CrTa4NbB6 [P2/m, #10] by PBEsol+DMFT -> maximum dynamically screened moment of a d shell in the paramagnetic state 0.345 Bohr magnetons, largest instantaneous d-shell magnetic moment 1.908 Bohr magnetons, mass enhancement m*/m 1.152
HfNbCGe [P-3m1], on the lattice of HfNbCSn by PBEsol+DMFT -> maximum dynamically screened moment of a d shell in the paramagnetic state 0.083 Bohr magnetons, largest instantaneous d-shell magnetic moment 1.698 Bohr magnetons, mass enhancement m*/m 1.043
MnRhNiAl [Pmmm, #47], on the lattice of MnRhNiGa by PBEsol+DMFT -> maximum dynamically screened moment of a d shell in the paramagnetic state 3.644 Bohr magnetons, largest instantaneous d-shell magnetic moment 3.784 Bohr magnetons
In2MnSn2S6 [C2/m] by PBEsol+DMFT -> maximum dynamically screened moment of a d shell in the paramagnetic state 4.690 Bohr magnetons, largest instantaneous d-shell magnetic moment 4.725 Bohr magnetons
Fe4Pt [I4/m, #87] by PBEsol+DMFT -> maximum dynamically screened moment of a d shell in the paramagnetic state 2.117 Bohr magnetons, largest instantaneous d-shell magnetic moment 2.522 Bohr magnetons
BaV3O8 [C2/m, #12], -1% biaxial strain in the (001) plane by PBEsol+DMFT -> maximum dynamically screened moment of a d shell in the paramagnetic state 0.930 Bohr magnetons, largest instantaneous d-shell magnetic moment 1.530 Bohr magnetons
ZrTaNbSb [I4/mmm, #139] by PBEsol+DMFT -> maximum dynamically screened moment of a d shell in the paramagnetic state 0.067 Bohr magnetons, largest instantaneous d-shell magnetic moment 1.684 Bohr magnetons, mass enhancement m*/m 1.032
SrCrO2 [P4/mmm] by PBEsol+DMFT (remark: not the ground state) -> maximum dynamically screened moment of a d shell in the paramagnetic state 3.771 Bohr magnetons, largest instantaneous d-shell magnetic moment 3.853 Bohr magnetons
Cs2FeF5 [P4/mmm, #123] by PBEsol+DMFT -> maximum dynamically screened moment of a d shell in the paramagnetic state 4.801 Bohr magnetons, largest instantaneous d-shell magnetic moment 4.820 Bohr magnetons
FePt6Ni [P4/mmm, #123], -2% biaxial strain in the (001) plane by PBEsol+DMFT -> maximum dynamically screened moment of a d shell in the paramagnetic state 2.878 Bohr magnetons, largest instantaneous d-shell magnetic moment 3.038 Bohr magnetons
PtFePdNi [P2/m, #10] by PBEsol+DMFT -> maximum dynamically screened moment of a d shell in the paramagnetic state 2.825 Bohr magnetons, largest instantaneous d-shell magnetic moment 2.961 Bohr magnetons
Pt3Ni3Cd2 [Pmmm, #47] by PBEsol+DMFT -> maximum dynamically screened moment of a d shell in the paramagnetic state 0.535 Bohr magnetons, largest instantaneous d-shell magnetic moment 1.031 Bohr magnetons, mass enhancement m*/m 2.555
TaRhCoZn [F-43m, #216] by PBEsol+DMFT -> maximum dynamically screened moment of a d shell in the paramagnetic state 0.441 Bohr magnetons, largest instantaneous d-shell magnetic moment 1.457 Bohr magnetons, mass enhancement m*/m 1.501
MnFeNi4Ga2 [P4/mmm], +3% uniaxial strain along [001] by PBEsol+DMFT -> maximum dynamically screened moment of a d shell in the paramagnetic state 3.486 Bohr magnetons, largest instantaneous d-shell magnetic moment 3.647 Bohr magnetons
HfCrRuAl [F-43m, #216], +1.6% biaxial strain in the (111) plane by PBEsol+DMFT -> maximum dynamically screened moment of a d shell in the paramagnetic state 3.136 Bohr magnetons, largest instantaneous d-shell magnetic moment 3.422 Bohr magnetons
BaCaCu4O6 [P2_1/m, #11] by PBEsol+DMFT (remark: doubtful: the run may have ended in a false, metastable or unconverged electronic or spin state) -> maximum dynamically screened moment of a d shell in the paramagnetic state 0.033 Bohr magnetons, largest instantaneous d-shell magnetic moment 0.465 Bohr magnetons, mass enhancement m*/m 1.010
hcp columbium [P6_3/mmc, #194] by PBEsol+DMFT -> maximum dynamically screened moment of a d shell in the paramagnetic state 0.122 Bohr magnetons, largest instantaneous d-shell magnetic moment 1.751 Bohr magnetons, mass enhancement m*/m 1.129
Mn3P4 [Immm, #71] by PBEsol+DMFT -> maximum dynamically screened moment of a d shell in the paramagnetic state 3.489 Bohr magnetons, largest instantaneous d-shell magnetic moment 3.647 Bohr magnetons
Ni5Te8 [C2/m, #12] by PBEsol+DMFT -> maximum dynamically screened moment of a d shell in the paramagnetic state 0.087 Bohr magnetons, largest instantaneous d-shell magnetic moment 1.000 Bohr magnetons, mass enhancement m*/m 1.197
LaNiO6Br [P312, #149] by PBEsol+DMFT (remark: not the ground state) -> maximum dynamically screened moment of a d shell in the paramagnetic state 1.847 Bohr magnetons, largest instantaneous d-shell magnetic moment 1.898 Bohr magnetons
NiVGe [I4/mmm] by PBEsol+DMFT -> maximum dynamically screened moment of a d shell in the paramagnetic state 0.315 Bohr magnetons, largest instantaneous d-shell magnetic moment 1.871 Bohr magnetons, mass enhancement m*/m 1.360
CaNbO3 [Pm-3m, #221], on the lattice of CaVO3 by PBEsol+DMFT -> maximum dynamically screened moment of a d shell in the paramagnetic state 0.061 Bohr magnetons, largest instantaneous d-shell magnetic moment 1.508 Bohr magnetons, mass enhancement m*/m 1.122
Fe3B2 [P4/mbm, #127], at 3 GPa by PBEsol+DMFT -> maximum dynamically screened moment of a d shell in the paramagnetic state 1.056 Bohr magnetons, largest instantaneous d-shell magnetic moment 2.006 Bohr magnetons, mass enhancement m*/m 2.623
Ti2I3Br3 [Amm2, #38] by PBEsol+DMFT -> maximum dynamically screened moment of a d shell in the paramagnetic state 0.640 Bohr magnetons, largest instantaneous d-shell magnetic moment 1.514 Bohr magnetons, mass enhancement m*/m 1.729